{"compound": "the gas-phase ion-pair formation e⁻ + nBuNH2 → NH2CH2CH2⁺ (rearranged) + C2H5⁻ + e⁻", "system": "parent molecule: butylamine", "method": "CCSD(T)//ωB97X-D3(BJ)", "remark": "not checked against measurements", "thermochemical threshold E_th(0 K) [eV]": 9.23}
{"compound": "beta-Ga2O3", "system": "Li(Ga) center, Ga sublattice position coordinated by 4 O atoms, mean separation 1.84 Å, total spin magnetization 1 μB (charge state -1), 0 μB (charge state -2), metastable state of the -2 defect", "method": "HSE06 + one-dimensional multiphonon theory", "remark": "depends on where the coupling is taken; such values missed their lab check badly, and real capture can be far faster", "direct multiphonon-emission cross section for conduction-band electron capture at 300 K, q = -1 [cm²]": 3.2e-22, "direct multiphonon-emission cross section for conduction-band electron capture at 150 K, q = -1 [cm²]": 3.6e-23, "direct multiphonon-emission cross section for conduction-band electron capture at 450 K, q = -1 [cm²]": 1.4e-21, "electron capture coefficient C_n at 300 K by direct multiphonon capture, initial charge state -1 [cm³/s]": 7.2e-15, "E_σ for electron capture near 300 K, initial charge state q = -1 [eV]": 0.09}
{"compound": "Ta2Si", "space_group": "I4/mcm", "system": "vacancy-mediated Ta self-diffusion jump, 3.23 Å hop along (0, -0.33, 0.5) in fractional coordinates", "method": "RPBE + a wind-force scattering model", "remark": "the same calculation in r2SCAN missed its lab check; its sign is often wrong in transition metals", "wind effective charge–resistivity product K for current along the hop direction (negative if the atom is pushed with the electrons) [micro-ohm cm]": -102}
{"compound": "V_O + H near the interface of a-Al2O3 on a-InGaZnO4", "system": "6.6 Å deep in a-InGaZnO4, measured from interface 2", "method": "HSE06", "remark": "one site in one model; a lower structure may be missing; the passivant doesn't stay bonded at the defect; includes a wider rearrangement of the stack; not checked against measurements", "energy to release H to an interstitial site 4.7 Å into amorphous InGaZnO4, Fermi level at the VBM of amorphous InGaZnO4 [eV]": -0.21, "energy to release H to an interstitial site 4.7 Å into amorphous InGaZnO4, Fermi level at mid-gap of amorphous InGaZnO4 [eV]": -0.21}
{"compound": "aqueous conversion of [Cu(H2PO4)(H2O)5]⁺ (octahedral, doublet, ligand bound by 1 phosphoryl O, protonated at phosphoryl O ×2) to [Cu(H2PO4)(H2O)4]⁺ (square pyramidal, doublet, ligand bound by 1 phosphoryl O, protonated at phosphoryl O ×2)", "system": "balanced by liquid water; ligand, in any protonation state: phosphate", "method": "LC-ωPBE-D3(BJ)/SMD//B3LYP-D4 with no outer waters", "remark": "not checked against measurements", "ΔG°(25 °C) [kJ mol⁻¹]": -6.8}
{"compound": "half-Heusler MgNiBi", "method": "r²SCAN", "remark": "not checked against measurements", "squared intraband plasma frequency in energy units, ħ²ω_p² [eV²]": 32.4}
{"compound": "Pca2₁ Hf0.5Zr0.5O2 with 3.12% Be on cation sites, compensated by vacancies on 1.56% of O sites", "system": "stress-free, Zr16Hf15BeO63 SQS supercell, one configuration", "method": "r²SCAN+rVV10", "average transverse effective charge Z*_T of Be [e]": 1.97, "average transverse effective charge Z*_T of Hf [e]": 5.22, "average transverse effective charge Z*_T of Zr [e]": 5.29, "average transverse effective charge Z*_T of O [e]": -2.62}
{"compound": "H-transfer step from adsorbed CH3CHCH2 to the Mo(110) surface, CH3CHCH2* → CH2CHCH2* + H*", "method": "rev-vdW-DF2", "C-H separation at the saddle point for the dissociating bond [Å]": 1.54, "absolute value of the transition-state imaginary frequency, frozen slab [cm⁻¹]": 956, "net Bader charge on the adsorbate in the activated complex [e]": -0.88, "ZPVE correction to the forward barrier height [eV]": -0.14}
{"compound": "gaseous Se(NH2)(NEtMe)⁻", "system": "doublet, in loosely held pieces, anion of: amido(ethylmethylamido)selenium", "method": "ωB97X-D3(BJ)", "remark": "the ion is at best metastable", "net Hirshfeld charge on the Se atom [e]": -0.60, "Hirshfeld spin population on the Se atom": 0.03}
{"compound": "4H-SiC", "system": "F(i) center, 4H phase, -1 charge state, C_3v configuration", "method": "r²SCAN", "remark": "further local modes may be missing", "mean separation of the defect's fluorine atom from 3 neighbouring silicon atoms [Å]": 1.866, "total spin magnetic moment [Bohr magnetons]": 0}
{"compound": "freestanding (100)-oriented antipolar Pbca HfO2 thin film with a thickness of 6 cation layers", "system": "indexed in a 10.0 × 5.2 × 5.0 Å basis, double-sided H2O adsorption, 2 per side per 26 Å² cell", "method": "LDA on r²SCAN+rVV10 geometries", "remark": "not checked against measurements", "ΔE vs. bulk m-phase (P21/c) and free H2O at 0 K [meV per cation]": -94.5, "bulk energy difference ΔE, parent phase minus monoclinic (P21/c) phase [meV per cation]": 28.9}
{"compound": "perovskite polymorph of SrTiO3", "system": "(111) film clamped to the lattice of SrRuO3, space group Cc, pseudocubic axes a ≤ b ≤ c", "method": "PBEsol on r²SCAN+rVV10 geometries", "remark": "not checked against measurements", "average strontium Born charge along a [e]": 2.55, "mean Born charge of strontium in the b direction [e]": 2.55, "mean Born effective charge Z*_cc of Sr [e]": 2.55, "average titanium Born charge along a [e]": 7.12, "mean Born charge of titanium in the b direction [e]": 7.11, "mean Born effective charge Z*_cc of Ti [e]": 7.11}